Simulation summary

Calculations on orthorhombic Al$_{12}$WNbTa$_2$ (space group Pmmm) with DFT-PBEsol yield a density of states within about 0.4 eV of the Fermi energy of 0.243 states/eV per atom.
With AM05, we obtain for rhombohedral CdAu (space group R$\bar{3}$m) a density of states within about 0.4 eV of the Fermi energy of 0.293 states/eV per atom.
Calculations on Cd substituting for Ag in NaAg2 (space group P6/mmm) (1 in 18) with DFT-r2SCAN yield a density of states within about 0.4 eV of the Fermi energy of 0.261 states/eV per atom.
Calculations on tetragonal ordered Hf$_{0.5}$Ti$_{0.5}$CuSi$_2$ (space group P4mm) with DFT-PBEsol (remark: doubtful) yield a density of states within about 0.4 eV of the Fermi energy of 0.371 states/eV per atom.
With rev-vdW-DF2, we obtain for a Si-for-C substitution in cubic Sn$_5$C$_3$ (space group P$\bar{4}$3m) (8.33% Si) a density of states within about 0.4 eV of the Fermi energy of 0.235 states/eV per atom.
With DFT-PBE, we obtain for Fe substituting for Co (site 1 of 4) in TaNb3Co8 (space group R3m) (12.5% Fe) a density of states within about 0.4 eV of the Fermi energy of 1.438 states/eV per atom, a spin polarization ratio near the Fermi energy of -7.16 %, a total magnetization of the cell of 2.636 Bohr magnetons and a highest spin moment of any atom of 1.366 Bohr magnetons.
Calculations on a neutral Sb interstitial in InGaAsSb (space group R3m) (52-atom cell) with DFT-PBE yield a density of states within about 0.4 eV of the Fermi energy of 0.137 states/eV per atom.
Calculations on L12 Ni$_3$Pt (space group Pm$\bar{3}$m) with DFT-PBE yield a density of states within about 0.4 eV of the Fermi energy of 1.533 states/eV per atom, a spin polarization ratio near the Fermi energy of -53.81 % and a highest spin moment of any atom of 0.688 Bohr magnetons.
Calculations on a Ru-for-Ni substitution in cubic Ni$_3$CoSi$_8$ (space group Pm$\bar{3}$m) (1 in 12) with DFT-PBEsol (remark: doubtful) yield a density of states within about 0.4 eV of the Fermi energy of 0.172 states/eV per atom.
Calculations on a Sn-for-Al substitution in rhombohedral ordered Ga$_{0.5}$Al$_{0.5}$ (space group R$\bar{3}$m) (1 in 16) with DFT (LDA) (remark: doubtful) yield a density of states within about 0.4 eV of the Fermi energy of 0.412 states/eV per atom.
Calculations on W on a lattice site in molybdenum (6.25% W) with DFT-PBEsol yield a density of states within about 0.4 eV of the Fermi energy of 0.604 states/eV per atom.
With DFT-PBEsol, we obtain for a Fe-for-Co substitution in tetragonal Cu$_2$NiCo (space group I$\bar{4}$m2) (20% Fe) a density of states within about 0.4 eV of the Fermi energy of 1.038 states/eV per atom, a spin polarization ratio near the Fermi energy of -66.03 %, a total magnetization of the cell of 11.71 Bohr magnetons and a highest spin moment of any atom of 2.759 Bohr magnetons.
Calculations on Ba2PtAuAs2 (space group P-6m2) with DFT-PBEsol (remark: doubtful) yield a density of states within about 0.4 eV of the Fermi energy of 0.331 states/eV per atom.
With PBE+D3(BJ), we obtain for Hf2TiSe6 (space group C2/m) a density of states within about 0.4 eV of the Fermi energy of 0.211 states/eV per atom.
Calculations on orthorhombic NbTa$_2$N$_3$ (space group Amm2) with DFT-PBEsol yield a density of states within about 0.4 eV of the Fermi energy of 0.116 states/eV per atom.
Calculations on a S-for-C substitution in orthorhombic Si$_4$CGe$_3$ (space group Amm2) (1 in 4) with DFT-PBE yield a density of states within about 0.4 eV of the Fermi energy of 0.105 states/eV per atom.
Calculations on a neutral C vacancy defect (next to 6 Ti) in trigonal Ti$_2$ZrC$_3$ (space group P$\bar{3}$m1) (24-atom cell) with DFT-r2SCAN yield a density of states within about 0.4 eV of the Fermi energy of 0.228 states/eV per atom.
With AM05, we obtain for a neutral C interstitial in tetragonal cesium superoxide (space group I4/mmm) (under -2% of biaxial strain in the (001) plane, 24-atom cell) a density of states within about 0.4 eV of the Fermi energy of 0.805 states/eV per atom.
Calculations on Ga substituting for Si (site 1 of 2) in Ge3Si2C (space group P3m1) (1 in 8) with DFT-r2SCAN yield a density of states within about 0.4 eV of the Fermi energy of 0.110 states/eV per atom.
Calculations on a neutral H interstitial in tetragonal WSi2 (space group I4/mmm) (under +1% of biaxial strain in the (001) plane, 27-atom cell) with DFT-r2SCAN yield a density of states within about 0.4 eV of the Fermi energy of 0.121 states/eV per atom.
Calculations on an As-for-Sn substitution in Nb$_2$CSn MAX phase (1 in 8) with DFT-PBEsol yield a density of states within about 0.4 eV of the Fermi energy of 0.473 states/eV per atom.
With DFT-PBE, we obtain for P substituting for Sn in SnGe3 (space group P3m1) (25% P) a density of states within about 0.4 eV of the Fermi energy of 0.238 states/eV per atom.
Calculations on zirconium carbosulfide MAX phase with DFT-PBEsol yield a density of states within about 0.4 eV of the Fermi energy of 0.224 states/eV per atom.
With DFT-r2SCAN, we obtain for a P-for-Ge substitution in cubic AlLiGe (space group F$\bar{4}$3m) (1 in 16) a density of states within about 0.4 eV of the Fermi energy of 0.091 states/eV per atom.
With DFT-PBEsol, we obtain for orthorhombic TaTiC$_2$ (space group Pmmn) a density of states within about 0.4 eV of the Fermi energy of 0.298 states/eV per atom.
Calculations on tetragonal Al$_5$AuW$_2$ (space group P4/mmm) with DFT-PBE yield a density of states within about 0.4 eV of the Fermi energy of 0.290 states/eV per atom.
Calculations on MgAl3 (space group P63/mmc) with DFT (LDA) yield a density of states within about 0.4 eV of the Fermi energy of 0.389 states/eV per atom and a mixing energy relative to Mg and Al in the P63/mmc structure of -5.947 meV per atom.
Calculations on a neutral Pt vacancy defect in monoclinic Sn$_4$Pt (space group C2/c) (30-atom cell) with DFT-r2SCAN yield a density of states within about 0.4 eV of the Fermi energy of 0.372 states/eV per atom.
Calculations on Al substituting for Si (site 3 of 5) in SnSi5C3Ge3 (space group Pm) (10% Al) with DFT-PBE yield a density of states within about 0.4 eV of the Fermi energy of 0.106 states/eV per atom.
With DFT-PBEsol, we obtain for a Ge-for-Si substitution in a sheet of SnSiTe (5.56% Ge) (remark: doubtful) a density of states within about 0.4 eV of the Fermi energy of 0.392 states/eV per atom.
With vdW-DF-C09, we obtain for a Pb-for-In substitution in hexagonal Al$_3$InC$_3$ (space group P$\bar{6}$m2) (1 in 4) a density of states within about 0.4 eV of the Fermi energy of 0.279 states/eV per atom.
With DFT-r2SCAN, we obtain for rhombohedral Mg$_3$Ca$_2$Si (space group R$\bar{3}$m) a density of states within about 0.4 eV of the Fermi energy of 0.573 states/eV per atom.